Computed values

1. cubic Ir (100)/monoclinic Ga2O3 (100) junction: r2SCAN+rVV10 d_min (film–substrate) 2.29 angstrom, interface dipole potential 1.00 eV
2. WSi2/GaP (110): r2SCAN with HSE06 band edges (remark: this method failed a lab check: a barrier's change between two contacts on one III–V crystal; this method failed a lab check: a barrier's change between two nitrides or other such compounds on Si or Ge) barrier height ΦBn 1.14 eV, barrier height ΦBp 1.09 eV
3. trigonal SnS2 (0001)/rhombohedral InF3 (0001) junction: r2SCAN+rVV10 work of separation per unit area 0.241 J/m², d_min (film–substrate) 2.93 angstrom, interface dipole potential -0.314 eV
4. AuAl2/AlGaSb2 (001): r2SCAN with HSE06 band edges (remark: this method failed a lab check: a barrier's change between two contacts on one III–V crystal; this method failed a lab check: a barrier's change between two nitrides or other such compounds on Si or Ge) barrier height ΦBn 0.419 eV, barrier height ΦBp 0.429 eV
5. a-Si0.6Al0.4O1.8/GaN interface: r²SCAN (remark: a learned potential made the glass) insulator mass density ρ 2.33 g cm⁻³, insulator ε∞ 2.23
6. tetragonal NbP (103)/orthorhombic Au2O3 (100) junction: r2SCAN+rVV10 d_min (film–substrate) 1.63 angstrom, interface dipole potential -0.905 eV
7. tetragonal BaO2 (110) covered by rhombohedral BaGeF6 (11-20): r2SCAN+rVV10 with HSE06 band edges valence band lineup (BaGeF6 measured from BaO2) -4.82 eV, conduction band lineup (BaGeF6 measured from BaO2) -0.119 eV
8. P6422 TaSi2(10-10) on Fm-3m GdSb(100): r2SCAN+rVV10 work of separation per unit area 1.74 J/m², d_min (film–substrate) 2.75 angstrom, Φ(TaSi2) − Φ(GdSb) -0.349 eV
9. hexagonal MoSe2 (0001) covered by rhombohedral TlErS2 (0001): r2SCAN+rVV10 with HSE06 band edges (remark: 4f levels left out) valence band lineup (TlErS2 measured from MoSe2) 1.23 eV, conduction band lineup (TlErS2 measured from MoSe2) 1.64 eV
10. δ-TaNi3 (001)/cubic LiZn (111) junction: r2SCAN+rVV10 work of separation per unit area 2.48 J/m², d_min (film–substrate) 2.24 angstrom, Φ(TaNi3) − Φ(LiZn) 1.98 eV
11. Ge/ZnSeTe (6.25% Te) heterostructure, (110) orientation, at the in-plane lattice constant of Ge: HSE06+SOC (remark: this method failed a lab check: barrier for electrons) conduction band lineup (ZnSe0.9375Te0.0625 measured from Ge) 0.0757 eV
12. In0.25Al0.125Ga0.625As/GaAsSb (25% Sb) heterostructure, (001) orientation, at the in-plane lattice constant of GaAs: HSE06+SOC conduction band lineup (GaAs0.75Sb0.25 measured from In0.25Al0.125Ga0.625As) 0.139 eV, valence band lineup (In0.25Al0.125Ga0.625As measured from GaAs0.75Sb0.25) -0.353 eV, theoretical band gap Eg of In0.25Al0.125Ga0.625As 1.16 eV, theoretical band gap Eg of GaAs0.75Sb0.25 0.941 eV
13. B1 NdS (100)/tetragonal Bi2O2Se (103) junction: r2SCAN+rVV10 d_min (film–substrate) 2.36 angstrom, interface dipole potential -1.28 eV
14. α-Co2Si (101)/tetragonal ScVO4 (101) junction: r2SCAN+rVV10 (remark: this method failed a lab check: work of separation) work of separation per unit area 1.31 J/m²
15. Nb4V2Si5 (space group Ibam): r²SCAN ρ_calc 6.35 g cm⁻³, energy relative to competing phases -15 meV per atom, cohesive energy (E_coh) 5.99 eV per atom, DOS at the Fermi level 0.56 per eV per atom
16. orthorhombic ScAlN2 (110) [wurtzite (10-10)] covered by B3 AlSb (110): r2SCAN+rVV10 with HSE06 band edges valence band lineup (AlSb measured from ScAlN2) 2.43 eV, conduction band lineup (AlSb measured from ScAlN2) -0.221 eV
17. Al0.1875Ga0.8125As0.8125Sb0.1875/Al0.25Ga0.75As0.9375Sb0.0625 heterostructure, (001) orientation, at the in-plane lattice constant of GaAs: HSE06+SOC conduction band lineup (Al0.25Ga0.75As0.9375Sb0.0625 measured from Al0.1875Ga0.8125As0.8125Sb0.1875) -0.000413 eV, valence band lineup (Al0.1875Ga0.8125As0.8125Sb0.1875 measured from Al0.25Ga0.75As0.9375Sb0.0625) 0.221 eV, theoretical band gap Eg of Al0.1875Ga0.8125As0.8125Sb0.1875 1.27 eV, theoretical band gap Eg of Al0.25Ga0.75As0.9375Sb0.0625 1.49 eV
18. GaAsP (31.25% P)/AlAsP (87.5% P) heterostructure, (001) orientation, at the in-plane lattice constant of GaAs: HSE06+SOC conduction band lineup (AlAs0.125P0.875 measured from GaAs0.6875P0.3125) -0.454 eV, valence band lineup (GaAs0.6875P0.3125 measured from AlAs0.125P0.875) 0.769 eV, theoretical band gap Eg of GaAs0.6875P0.3125 1.55 eV, theoretical band gap Eg of AlAs0.125P0.875 1.86 eV
19. Zn4SeS3 (space group P-43m): r²SCAN ρ_calc 4.46 g cm⁻³, energy relative to competing phases 8 meV per atom, cohesive energy (E_coh) 3.09 eV per atom
20. cubic SrF2 (111)/rhombohedral RbErS2 (0001) junction: r2SCAN+rVV10 work of separation per unit area 0.197 J/m², d_min (film–substrate) 3.03 angstrom, interface dipole potential 0.317 eV
21. Fm-3m RbH(110) on I-42d CdSnP2(110), fit 2: r2SCAN+rVV10 with HSE06 band edges valence band lineup (RbH measured from CdSnP2) -1.66 eV, conduction band lineup (RbH measured from CdSnP2) 1.04 eV
22. SnSe (010) (Cmcm)/hexagonal SrIn2P2 (0001) junction, lattice match 2: r2SCAN+rVV10 work of separation per unit area 0.860 J/m², d_min (film–substrate) 2.66 angstrom, interface dipole potential -0.496 eV
23. face-centered cubic Al (111)/trigonal SnS2 (0001) junction: r2SCAN+rVV10 (remark: this method failed a lab check: work of separation) work of separation per unit area 1.29 J/m²
24. monolayer MoS2 on Zn(10-10): r2SCAN+rVV10 vacuum level (VL) shift due to the added sheet 0.318 eV